First-principles data

With the study of a defect in DD-RSH-CAM (with r2SCAN+rVV10's lattice and size correction), we obtain for antisite arsenic on the zinc sublattice (As(Zn)) in SnIn2ZnAs4 [#121] a defect's deepest level by DD-RSH-CAM, from the nearer band edge of 0.20 eV.
With a hydrogen-like model (on r2SCAN+rVV10's band mass), we obtain for interstitial hydrogen (H(i)) in ordered Mg0.25Hg0.75S [#215] (remark: a hydrogen-like estimate) a defect's deepest level by DD-RSH-CAM, from the nearer band edge of 0.01 eV and an interstitial hydrogen's donor level below the conduction-band bottom, by DD-RSH-CAM of 0.01 eV.
Calculations on interstitial Cu in bixbyite In2O3 [Ia-3] with the study of a defect in DD-RSH-CAM (with r2SCAN's lattice and size correction) yield a defect's deepest level by DD-RSH-CAM, from the nearer band edge of 0.59 eV.
With the study of a defect in DD-RSH-CAM (on r2SCAN's structures), we obtain for interstitial hydrogen (H(i)) in Hg3OCl4 [#198] a defect's deepest level by DD-RSH-CAM, from the nearer band edge of 0.07 eV and an interstitial hydrogen's donor level below the conduction-band bottom, by DD-RSH-CAM of 0.07 eV.